DFT results

substitutional Cu on the Ru site in amorphous Ru$_{50}$Zr$_{50}$, mean over sites by RPBE on r²SCAN geometries (remark: not checked against measurements; a learned potential made the glass; sites were chosen for an easy hop of the host's atom) => E$_b$(solute–V_Ru), neighbouring pair, positive for attraction -0.11 eV, migration energy for exchange with a neighbouring Ru vacancy 0.87 eV
amorphous In-Ga-Zn-O (In:Ga:Zn = 2:2:1), O atom (bonded to 2 Ga and 1 Zn at 1.85 to 2.00 Å), defect-free, quenched sample 1 by r²SCAN (remark: such values missed their lab check; a learned potential made the glass) => ¹⁷O quadrupole coupling C_Q (eQV_zz/h) 5.15 MHz, asymmetry η$_Q$ of the quadrupole coupling tensor 0.48
amorphous In-Ga-Zn-O (In:Ga:Zn = 1:3:6), Zn atom (neighbours O at 1.93, 1.94, 2.00 and 2.01 Å; nearest metal Zn at 2.95 Å; 4.66 Å from the defect) at an O vacancy (charge +1; the missing O was bonded to 1 Ga and 3 Zn; nearest metals Zn at 1.7 Å, Zn at 2.0 Å, Zn at 2.6 Å, Ga at 2.7 Å and Ga at 3.4 Å) by HSE06 on r²SCAN geometries (remark: not checked against measurements; a learned potential made the glass; the isotropic part lacks core polarization; this form is never the stable one in HSE06) => isotropic HFCC of ⁶⁷Zn 6.4 MHz, smallest-magnitude principal value of the ⁶⁷Zn hyperfine tensor 6.0 MHz, intermediate-magnitude ⁶⁷Zn A-tensor principal component 6.0 MHz, ⁶⁷Zn hyperfine tensor eigenvalue of greatest magnitude 7.1 MHz
bixbyite In$_2$O$_3$ (space group Ia-3, No. 206), Fe substituting for In (FeIn), S6-symmetric In site, neutral, 5 unpaired electrons by HSE06 (partly with r²SCAN force constants) + T-matrix and Boltzmann transport (remark: the same calculation in r2SCAN missed its lab check; leaves out scattering by the defect's spin or reorientation) => threshold defect concentration (10% decrease in lattice thermal conductivity κ$_{lat}$, 300 K) 4.7e+20 per cm³
tetragonal In (space group I4/mmm, No. 139), body-centred tetragonal structure, in tension along [110], other stresses relaxed by r²SCAN (remark: in r2SCAN the structure is unstable, or nearly so, even before it's strained; past the peak, where the crystal may have given way) => lateral strain normal to both the tensile axis and [001] at 2.8% elongation 0.2 %
amorphous InGaZnO4 of low density (5.24 g/cm³) by HSE (remark: a learned potential made the glass; this method's gaps are too narrow, to judge by measurements; larger cells give narrower gaps) => theoretical band gap including tail states 2.52 eV
bare m-WO$_3$(001) surface, ordered monolayer of the amine C4H11N (R-NH2 → RNH2*, R = butyl), 3.69 molecules per nm², 2 per cell by rev-vdW-DF2 => number of gauche defects in the tails 0 per cell, average number of bonds to the surface 1 per molecule, average N(molecule)–W(surface) bond distance 2.34 Å
the gas-phase reaction Be(OEt)2 → Be(OH)(OEt) + C2H4 by PBE0-D3(BJ) => transition-state imaginary wavenumber (magnitude) 1972 1/cm, C···H separation in the TS structure for the bond undergoing scission 1.404 Å, O···C separation in the TS structure for the bond undergoing scission 1.858 Å, O-H distance of the forming bond at the TS 1.251 Å
CH$_3$NCH* fragmentation step giving CH$_3$* + HCN* on a Ti$_5$Si$_3$(0001) slab with an Si/Ti mixed termination by rev-vdW-DF2 (remark: the program warned about an electronic state) => TS N···C distance (bond cleavage) 2.07 Å, rigid-slab imaginary frequency at the first-order saddle point, given as a positive number 486 1/cm, net adsorbate charge at the transition state from Bader analysis -1.73 e, ZPE correction to the forward barrier -0.14 eV
the gas-phase ion-pair formation e⁻ + InH2(NHtBu) → InH2⁻ + NHtBu⁺ (rearranged) + e⁻ by ωB97M-V//ωB97X-D3(BJ) (remark: not checked against measurements) => thermochemical threshold E$_{th}$(0 K) 6.59 eV
H atom transfer from adsorbed CH$_3$CH to the Si-terminated C54-TiSi$_2$(111) surface, leaving CH$_3$C* by RPBE//rev-vdW-DF2 (remark: not checked against measurements) => reaction energy at infinite separation of the adsorbed species 0.27 eV
beryllium-doped ZnO, hexagonal BN-like polymorph with planarity enforced, 50% cation-site doping, stress-free, one quasi-random Zn24Be24O48 cell by HSE06 on r²SCAN+rVV10 geometries (remark: not checked against measurements) => highest occupied level relative to that of the wurtzite phase, aligned at the anions 0.01 eV, conduction-band offset relative to the wurtzite phase, aligned at the anions -0.05 eV